Calculated properties

According to DFT (r2SCAN), an O atom (bonded to 1 In, 1 Ga and 1 Zn; 3.48 Å from the defect) at interstitial H (charge +1; as a hydroxyl; nearest metals Zn at 2.4 Å, In at 2.7 Å, Zn at 2.9 Å, Ga at 3.0 Å and Zn at 3.0 Å) in amorphous InGaZnO4 (cooled at 3 K/ps) (remark: such values missed their lab check; a learned potential made the glass; includes a lasting rearrangement of the glass) has a ¹⁷O NMR quadrupolar coupling parameter C_Q of 5.17 MHz and a η<sub>Q</sub> of 0.04.